Simulation summary

DFT (r2SCAN) predicts that Zn3Si2S7 in P42/mnm has an energy of formation of -0.9 eV per atom.

DFT (r2SCAN) predicts that CsKHg<sub>2</sub>F<sub>6</sub> in Fm-3m has a volume of 19 Å³ per atom.